Computed values

Crystal, Space group, Method, Result
ZrFePt6, P4/mmm, DFT (r2SCAN), nearest-neighbour bond length d(Fe–Pt) 2.76 Å; nearest-neighbour spacing d(Pt–Pt) 2.76 Å; nearest-neighbour bond length d(Zr–Pt) 2.80 Å
orthorhombic TmCd3, No. 63, DFT (r2SCAN), elastic stiffness C11 80.9 GPa; elastic stiffness C12 54.1 GPa; elastic stiffness C13 51.8 GPa; elastic stiffness C22 105 GPa; elastic stiffness C23 34.8 GPa; elastic stiffness C33 129 GPa
monoclinic BiVO3F, No. 14, r2SCAN+U, Bi 6s orbital occupancy per atom 1.7; occupied Bi 6s band center relative to the valence band maximum -8.85 eV; Bi 6p orbital occupancy per atom 1.2; occupied Bi 6p band center relative to the valence band maximum -4.60 eV; V 3d orbital occupancy per atom 3.0; occupied V 3d band center relative to the valence band maximum -3.42 eV
trigonal HfZr3N2, No. 164, DFT (r2SCAN), magnetic polarization J 0.092 T; spin polarization at the Fermi level -20 %
InTiIrO6, P42nm, DFT (r2SCAN), Ir 5d orbital occupancy per atom 6.3; occupied Ir 5d band center relative to the valence band maximum -4.10 eV; O 2p orbital occupancy per atom 4.9; occupied O 2p band center relative to the valence band maximum -3.58 eV
monoclinic PdSbSe4, No. 12, r2SCAN+rVV10, g(EF) 0.64 per eV per atom
LaCoH6, R-3m, DFT (r2SCAN), energy separation ΔE to the next valence band 0.08 eV
LaRuZn11, C2/m, DFT (r2SCAN), absorption cross section per unit volume of a small sphere in water from 400 to 700 nm 13 μm²/μm³; absorption cross section per unit volume of a small sphere in water from 700 to 1350 nm 4.3 μm²/μm³
orthorhombic Y2CoIrAl4, No. 38, DFT (r2SCAN), absorptive part of the interband relative permittivity at 0.5 eV 53; absorptive part of the interband relative permittivity at 0.75 eV 35; absorptive part of the interband relative permittivity at 1 eV 28; absorptive part of the interband relative permittivity at 1.25 eV 22; absorptive part of the interband relative permittivity at 1.5 eV 20; absorptive part of the interband relative permittivity at 2 eV 17
orthorhombic Fe3Co3Si2, No. 47, DFT (r2SCAN), unscreened Drude plasma energy 4.19 eV; lowest of the three principal unscreened plasma energies 4.07 eV; lowest volume plasmon energy Ep 19.77 eV; absorptance averaged over the solar spectrum in the opaque limit 44 %; luminous transmittance T_lum for a 10 nm thin film 19 %; spectral width of the indefinite-permittivity range 0.00 eV
orthorhombic La2Ni9In, No. 65, DFT (r2SCAN), net spin moment 0.15 Bohr magnetons per atom
monoclinic Ti2Ta4Si3C3, No. 15, DFT (r2SCAN), ⟨V_Bader⟩(Ti) 8.9 Å³; ⟨V_Bader⟩(Ta) 12.9 Å³; ⟨V_Bader⟩(Si) 18.6 Å³; ⟨V_Bader⟩(C) 11.6 Å³